DFT results

r²SCAN gives cubic Co2MnP in Fm-3m a largest atomic moment of 3.35 μB, a magnetisation of 1.61 T, a size of the spin polarisation at Fermi level of 100 % and a lead of parallel spins over the best other order of 189 meV per magnetic atom.
PET-MAD predicts that CsAlO2 in Cmce (temperature: 1600) has a mean linear thermal expansion from 300 K to 1600 K in dynamics under a universal potential of 22.5 10⁻⁶/K and a largest less least expansion among the cell's axes, from 300 K to 1600 K, in dynamics under a universal potential of 39.8 10⁻⁶/K.
PBE0 gives monoclinic B2MgO4 in P21/c an energy of formation of -2.62 eV/atom.
r²SCAN+rVV10 gives trigonal Bi5GePt3 in P31m a density of 12.73 g/cm³, an energy above competing phases of 69 meV/atom, a cohesive energy of 4.13 eV/atom and a states at Fermi level of 0.398 per eV per atom.
G0W0@r²SCAN predicts that tetragonal AsCaCs in P4/nmm has a calculated excess of the least direct gap over the band gap by G0W0, before the exciton of 0.19 eV.
r²SCAN+rVV10 gives monoclinic AlCl6Y in Cc a density of 2.04 g/cm³ and a cohesive energy of 4.20 eV/atom.
r²SCAN gives LuRhPb in P-62m (no spin) a calculated band gap of 0.00 eV.
r²SCAN+U gives tetragonal Ba2LuO6W in I4/mmm a net moment of 0.00 μB/atom.
r²SCAN gives tetragonal ClTe2Tl5 in I4/mcm a density of 8.16 g/cm³ and a cohesive energy of 2.59 eV/atom.
r²SCAN predicts that tetragonal CsP2Ru2 in I4/mmm has a net moment of 0.00 μB/atom.
PBE predicts that hexagonal CoPt in P63/mmc has a calculated band gap of 0.00 eV. Experiment gives CoPt (phase not stated) a band gap of 0 eV (metallic, no gap).
r²SCAN+D4 gives triclinic Br3Cl4P2 in P-1 a net moment of 0.00 μB/atom.
r²SCAN linear response, Monte Carlo gives rhombohedral LiO3Os in R-3c a Néel temperature by linear response of 678 K.
r²SCAN predicts that orthorhombic O6RbTaTe in Imma has a calculated band gap of 3.09 eV.
HSEsol gives tetragonal Ga2MgTe4 in I-4 an energy of formation of -0.58 eV/atom.
PBE gives orthorhombic ErIr4ScSi4 in Pmma a volume of 16.4 Å³/atom.